Simulation summary

- amorphous mixed oxide of indium, gallium and zinc in the atomic proportions 4:1:1, O atom (bonded to 2 In and 1 Ga; 3.78 Å from the defect) at interstitial H (charge +1; as a hydroxyl; nearest metals In at 2.5 Å, In at 2.5 Å, In at 2.8 Å, In at 3.0 Å and In at 3.3 Å): HSE06 on r²SCAN geometries (remark: such values missed their lab check; a learned potential made the glass) ¹⁷O quadrupolar coupling constant C_Q 4.93 MHz
- magnesium aluminium oxide spinel [Fd-3m, #227], Pd_Al defect, using elemental reference phases for the atomic chemical potentials: HSE06 (remark: a hybrid suits this metal reservoir poorly; not checked against measurements) formation energy at the VBM for charge state -3 23.39 eV
- rutile (titanium(IV) oxide), Re_Ti defect, M_tot = 2 μ_B at q = +1, M_tot = 3 μ_B at q = 0, metastable state at q = +1: DD-r²SCAN (remark: the carrier changes its orbital on the way; depends on the cell's size; the host also self-traps holes; from an extrapolated curve; such barriers missed their lab check, and real ones can be far lower) classical barrier to hole trapping by the defect in charge state 0, from configuration-coordinate curves 0.68 eV
- the reaction Ir(MeCp)(cod)* + O* → Ir(cyclo[C(CH2)CHCHCHCH])(cod)* + OH* on Ir(100), cod: 1,5-cyclooctadiene: r²SCAN+rVV10//rev-vdW-DF2 (remark: the same calculation in rev-vdW-DF2 missed its lab check) Ea relative to separately adsorbed reactants 0.38 eV
- Ga on Ni's site in amorphous Ni55W45, mean over sites: r2SCAN (remark: not checked against measurements; a learned potential made the glass) substitutional defect formation energy (bulk Ga and bulk Ni reservoirs) -0.35 eV
- Cl/NiSi(111) (Ni/Si termination, I precoverage 5.2 nm⁻²), surface cell area 1.16 nm²: r²SCAN+rVV10//rev-vdW-DF2 (remark: the same calculation in rev-vdW-DF2 missed its lab check on clean surfaces; the layer rearranges into a higher form than its reference, and a lower one may exist) adsorption energy E_ads (negative = bound) -3.12 eV, change in E_ads with respect to the pristine surface (positive = less strongly bound) 0.86 eV
- clean AlN(10-10), C atom (in C3H9Si; bonded to 3 H and Si; one of 2 alike) of the adsorbed product of the step SiMe3(NMe2) → SiMe3* + NMe2*, adsorption density 1.08 nm⁻²: r²SCAN ΔSCF on r²SCAN+rVV10 geometries (remark: not checked against measurements; the product may have lower forms) initial-state contribution to ΔEB(C 1s), referenced to the C site with one Si and 3 H neighbors in (CH3)3SiN(CH3)2(g) 0.26 eV
- conversion of surface-bound Mo((CH3)3CN)2Cl2 into Mo(CH3C(CH2)(CH3)N)((CH3)3CN)Cl2* and an adsorbed H atom on a (110) molybdenum surface with 11.4 coadsorbed O atoms per nm², surface cell area 1.75 nm²: harmonic transition-state theory on optB88-vdW//rev-vdW-DF2 (remark: the same calculation in rev-vdW-DF2 missed its lab check on clean surfaces' barriers; the layer rearranges into a higher form than its reference, and a lower one may exist; it may split as it lands; the layer has a lower arrangement that the search missed; the barrier may be too high, as the path starts above the reactants' lowest state; may be too fast, as any rise to the separated fragments isn't counted) log10 of the rate constant of the forward reaction in s⁻¹ at 200 °C -1.6, log10 of the rate constant of the forward reaction in s⁻¹ at 300 °C 1.1, log10 of the rate constant of the forward reaction in s⁻¹ at 400 °C 3.0